Simulation summary

r2SCAN predicts that Rh<sub>8</sub>V in I4/mmm, tetragonal (at p = 6 GPa) has a volume of 13.3 Å³ per atom.

r2SCAN gives IrTiZr in Imma, orthorhombic (+1% isotropic strain within the (001) plane) a theoretical band gap of 0.00 eV.

r2SCAN gives SnPbS<sub>3</sub> in Cmcm, orthorhombic a hole mass (harmonic mean over directions) of 0.595 m_e, a shear modulus (Hill average) of 25.56 GPa, a Young's modulus (Hill average) of 63.89 GPa, a Poisson's ratio (Hill average) of 0.250 and a longitudinal speed of sound in a polycrystal of 3.599 km/s.

r²SCAN+D3(BJ) gives Sn<sub>4</sub>S<sub>4</sub>SeTe<sub>3</sub> in P3m1, trigonal (+2% biaxial strain in (0001), no Poisson relaxation) a mean distance to the nearest neighbour of 2.731 Å, a shortest distance from Sn to its first shell of neighbours of 2.640 Å and a longest distance from Sn to its first shell of neighbours of 2.900 Å.

r2SCAN gives β′-CdAg (+2.25% isotropic strain within the (001) plane) a density of states within about 0.2 eV of the Fermi level of 0.247 states/eV per atom, a mean Fermi velocity of 15.73 10⁵ m/s and a mean in-plane stress, positive in tension of -0.127 GPa.

Stillinger-Weber (force field) gives Cd<sub>6</sub>S<sub>2</sub>Se<sub>3</sub>Te in Pm, monoclinic (-0.8% [001] uniaxial strain) a volume of 27.5 Å³ per atom.

HSE06+D3 gives C12H8N2O4 in P-1 a theoretical band gap of 3.42 eV.

SevenNet-l3i5 (machine-learned potential) predicts that Zn4NiMnGa2 in P4/mmm (remark: not the ground state) has a volume of 14.4 Å³ per atom.